First-principles data

formula, space group, case, theory, remark, result
gallium(III) arsenide, F4̄3m, "substitutional Sn on the Ga site at the As-core 90° Shockley partial, Burgers vector 1/6⟨112⟩, line along ⟨110⟩, glide plane (111), core structure: glide set, with the double-period reconstruction, one defect per 16.0 Å of line", DFT-r2SCAN, "not checked against measurements; includes the potential of a charged line, which depends on the cell", "charge transition level ε(+1/-1) at the dislocation core, relative to the bulk VBM 0.35 eV; charge transition level ε(-1/-2) at the dislocation core, relative to the bulk VBM 0.50 eV; charge transition level ε(-2/-3) at the dislocation core, relative to the bulk VBM 0.70 eV"
surface reaction AlH₃F* + ZrF₃* → ZrHF₃* + AlH₂F* on an Al-terminated (110) slab of D0_23 ZrAl₃, -, -, optB88-vdW//rev-vdW-DF2, the same calculation in rev-vdW-DF2 missed its lab check, reaction barrier referenced to the separately adsorbed reactants 0.34 eV
2H-MoS₂ (P63/mmc) substitutionally doped with chlorine to 7.7×10²⁰ cm⁻³ (2.08% of the sulfur sites), -, "bulk layered crystal, periodic array of neutral dopants, at the undoped r2SCAN+rVV10 lattice, site symmetry m", r²SCAN+rVV10, "not checked against measurements; another form is close in energy, and other methods may prefer it", average Cl nearest-neighbor distance 2.569 angstrom; distance from Cl to its closest neighboring atom 2.486 angstrom; maximum nearest-neighbour distance of Cl 2.736 angstrom; Cl offset from the regular lattice position 0.23 angstrom; magnetic moment per impurity atom 1 μB; average first-nearest-neighbor (1NN) distance at the host site prior to substitution 2.405 angstrom
α-cristobalite SiO2(101) with 4.9 single silanols per nm², -, "band of the Si-O stretch of OH bonded to Si (mixed with the bend of OH bonded to Si; motion of the slab's own bonds; the higher in wavenumber of 2 such; 2 modes per cell) at the reacting site before the step O-H* + Hf(MeCp)2Me(OMe) → O-Hf(MeCp)2Me* + MeOH, 1.6 nm² cell", r²SCAN+rVV10, such values missed their lab check in r2SCAN+rVV10, mean harmonic wavenumber weighted by IR intensity 954 cm⁻¹
H₂ on Al/Sc-terminated Al₃Sc(111) with 8.6 preadsorbed CH₃ per nm², -, 1.16 nm² of surface per periodic cell, rev-vdW-DF2, this method missed its lab check on clean surfaces, adsorption energy E_ads (negative = bound) -0.07 eV
amorphous InGaO_x (In/Ga = 1/5), -, "O atom (of a hydroxyl; neighbours Ga at 1.96 Å (which has 5 O), In at 2.15 Å (6 O); H at 0.995 Å; 1.0 Å from the defect) at interstitial H (charge +1; as a hydroxyl; nearest metals Ga at 2.4 Å, Ga at 2.5 Å, In at 2.5 Å, Ga at 2.8 Å and Ga at 2.9 Å), broadened by 1 eV, energy scale aligned to the experimental peak of ZnO", LAK with a full core hole on r²SCAN geometries, not checked against measurements; a learned potential made the glass, "O K-edge XANES peak height (absolute cross section, peak 1 of 4) 0.93 Mb; absolute height of the 2nd of 4 peaks in the oxygen K-edge absorption spectrum 1.20 Mb; absolute height of the 3rd of 4 oxygen K-edge absorption peaks 0.95 Mb; O K-edge XAS peak cross-section (peak 4 of 4) 0.52 Mb"
amorphous InZnO_x (In/Zn = 1/5), -, "Zn atom (with a share of the trapped electrons; neighbours O at 1.94 and 2.06 Å; nearest metal Zn at 2.43 Å; 2.04 Å from the defect) at interstitial H (charge -1; as a hydroxyl; nearest metals Zn at 2.0 Å, Zn at 2.3 Å, Zn at 2.5 Å, Zn at 2.5 Å and Zn at 2.8 Å)", HSE06 on r²SCAN geometries, "such values missed their lab check; a learned potential made the glass; it may ionize in a larger cell; metals trap two of the electrons, and in HSE06 such forms are almost never as stable as charge +1", ⁶⁷Zn C_Q 41.5 MHz; EFG tensor asymmetry 0.85
rhombohedral LAO, R3̄c, "complex formed by aluminum-site magnesium and aluminum-site silicon, charge 0, atom: Mg with 6 O at 1.99 to 2.06 Å, part of the defect", PBEsol ΔSCF on r²SCAN geometries, "such values missed their lab check, which had only other elements; the frozen core may make Mg's shifts 10 to 20% too large", Mg 2p core-level binding energy shift relative to substitutional Mg on the Al site in charge state -1 0.26 eV
Hf segregated at the Σ9 (221)[11̄0] symmetric tilt grain boundary in fcc Cu, -, one segregated atom for every 0.77 nm² of boundary, DFT-PBEsol, only its sign in r2SCAN was checked against measurements, "Rice-Wang change in work of separation per solute atom, solute at its most stable site on either fracture surface (negative if embrittling) 0.24 eV"
Si₀.₅Ge₀.₅(100)-2×1 with one H saturating the dangling bond of each dimer atom, -, "etch step H(g) → H (on the site's neighbour Si), with the surface's Si-Si parted (the first reaction of H• near the Ge-Si back bond of (*Ge)(*Si)(*SiH)GeH), near the site: one Si that starts bonded to Si at 2.34, Si at 2.36, Si at 2.39 and Ge at 2.40 Å, 1.22 nm² cell", rev-vdW-DF2//r²SCAN+rVV10, not checked against measurements; one random arrangement of the alloy, reaction energy from separated reactants to product -1.09 eV
AlP (F-43m) with O on 1.56% of the P sites (3.8×10²⁰ cm⁻³), -, "periodic array of neutral dopants, at the undoped r2SCAN lattice, site symmetry 3m, no spin-orbit coupling", LAK on r²SCAN geometries, not checked against measurements, CBM weight on O 1.1 %; spin splitting at the bottom of the conduction band (E_minority − E_majority) -0.060 eV
reaction Ni(CH2CHCH2)(Cp)* → Ni(CH2CHCH2)* + (Cp)* on Ni/Si-terminated NiSi(111) precovered with 4.3 I per nm², -, 1.16 nm² of surface per periodic cell, harmonic transition-state theory on RPBE//rev-vdW-DF2, "the layer rearranges into a higher form than its reference, and a lower one may exist; any barrier to entering the layer is left out; DFT didn't follow the whole path; may be too fast, as any rise to the separated fragments isn't counted", "log10 of the reactive sticking probability at 300 °C, assuming no blocking by the layer -21.8"
gaseous AlClBr2, -, name: dibromochloroaluminium, binary-encounter-Bethe (BEB) theory on G0W0 levels//ωB97X-D3(BJ), not checked against measurements, total ionisation cross section σ_ion for 100 eV electrons 13.2 Å²; total ionisation cross section σ_ion for 200 eV electrons 9.82 Å²; total ionisation cross section σ_ion for 500 eV electrons 5.48 Å²; total ionisation cross section σ_ion for 1000 eV electrons 3.25 Å²
a-InGaZnO (In:Ga:Zn = 3:1:2) with one O atom replaced by F, -, "at an O site with original In–O bond lengths of 2.07, 2.13 and 2.15 Å", HISS, a learned potential made the glass; not checked against measurements; one site in one model; includes a lasting rearrangement of the glass, "Fermi level, counted upwards from the conduction band minimum, at which the ion takes two electrons and parts into a neutral O vacancy and a distant ion (charge +1) 0.72 eV"
organosilicate glass (SiCOH) with 25% of the bridging O atoms replaced by CH₂ (Si₃₂C₁₆O₄₈H₃₂ supercell), -, "reaction Si-C + HBr → Si-Br + H-C of one molecule with one Si-C bond, one site picked for a low-lying product, d(Si–C) = 1.87 Å, attacked Si bound to 2 O + 2 C, leaving C to 2 H + 2 Si, ∠Si–C–X = 103°, 114°, 116°", transition-state theory on r²SCAN+rVV10, not checked against measurements; the glass is a bond-switching model; other bonds change too; no tunnelling or back reaction, base-10 logarithm of the ZPE-inclusive rate prefactor in s⁻¹ at 900 °C 12.0
As_Al defect near the Al₂O₃/In₀.₅Ga₀.₅As(001) interface with cation termination, -, "5.8 Å into the amorphous Al2O3 from interface 1, the upper cation-terminated (001) face of In0.5Ga0.5As against Al2O3, at a site bonded to 5 O", DFT-HSE06, one site in one model; includes a wider rearrangement of the stack; not converged with the cell's size; this method missed its lab check, effective correlation energy U for defect charge q = +1 -2.20 eV